Computed values

Co_6/θ-TaN(0001)-Ta (clean surface, Ta-terminated) (unreacted on the surface) was studied in DFT-PBEsol (remark: the same calculation in r2SCAN+rVV10 missed its lab check), where its energy of the heaped or upright form less the flat-lying form equals 1.98 eV.
A Ga atom (bonded to 4 O; 3.61 Å from the defect) at an O vacancy holding one H (charge -1; as H on metal; the missing O was bonded to 1 In, 2 Ga and 1 Zn; nearest metals Ga at 1.8 Å, In at 2.5 Å, Ga at 2.5 Å, Zn at 2.7 Å and Zn at 2.9 Å) in InGaZnO4 in a low-density amorphous state at 5.53 g/cm³ was studied in DFT-r2SCAN (remark: such values missed their lab check; a learned potential made the glass; it may ionize in a larger cell; metals trap two of the electrons, and in HSE06 such forms are almost never as stable as charge +1; includes a lasting rearrangement of the glass), where its NQCC C_Q for Ga-71 equals -13.4 MHz and its ηQ equals 0.25.
Ta on Si's site in β-Si3N4 (P63/m) was studied in DFT-r2SCAN (remark: the spin is unsure; this charge state isn't settled), where its Ta site-projected magnetic moment inside the PAW augmentation sphere, defect charge 0 equals 0.57 μB and its Ta site-projected magnetic moment inside the PAW augmentation sphere, defect charge -4 equals 0.54 μB.
Within transition-state theory on RPBE with PBEsol's prefactor, an isolated Cu adatom at an Ti-alloyed close-packed step edge on Cu(100) (Ti in alternate edge sites) (remark: the same calculation in r2SCAN+rVV10 missed its lab check on barriers; the added element's arrangement is assumed) is found to have a step-down hop rate per path at 25 °C of 10000 s⁻¹, a step-down hop rate per path at 100 °C of 550000 s⁻¹, a step-down hop rate per path at 250 °C of 5.3e+07 s⁻¹ and a step-down hop rate per path at 400 °C of 6.7e+08 s⁻¹.
Within r2SCAN-D4//ωB97X-D3(BJ), the reaction GeF2(NH2)(g) → GeF(NH2)(g) + F(g) (remark: not checked against measurements) is found to have a bond strength (BDE, 0 K) of 3.32 eV.
Within DFT-r2SCAN, an O atom (bonded to 4 Zn at 1.91 to 2.04 Å) in non-crystalline In-Zn oxide of metal composition In:Zn = 1:3 (melt-quench model no. 1, without defects) (remark: such values missed their lab check; a learned potential made the glass; the sign means little, as η is near 1) is found to have a C_Q(¹⁷O) of 2.06 MHz and a ηQ of 0.95.
Within harmonic transition-state theory on optB88-vdW//rev-vdW-DF2, SiBr2N(CH3)2(ads) → N(CH3)2(ads) + SiBr2(ads) on C49-TiSi2(021) (Si termination, a < c < b) (remark: the same calculation in rev-vdW-DF2 missed its lab check on barriers) is found to have a decadic logarithm of the forward rate coefficient in s⁻¹ at 200 °C of 9.5, a decadic logarithm of the forward rate coefficient in s⁻¹ at 300 °C of 10.2, a decadic logarithm of the forward rate coefficient in s⁻¹ at 400 °C of 10.6 and a base-10 logarithm of the per-site reverse rate constant in s⁻¹ at 300 °C and unit coverages of 7.2.
the gas-phase reaction Ru(iPr-amd)2(CO)2 + NH3 → Ru(NH2)(iPr-amd)(CO)2 + HiPr-amd (iPr-amd: N,N'-diisopropylacetamidinato) was studied in ωB97M-V//PBE0-D3(BJ) (remark: not checked against measurements), where its reaction enthalpy at 298 K equals 141.7 kJ/mol, its ΔGr at 298 K and 1 bar equals 118 kJ/mol, its ΔGr at 500 K and 1 bar equals 100 kJ/mol and its ΔGr at 700 K and 1 bar equals 83 kJ/mol.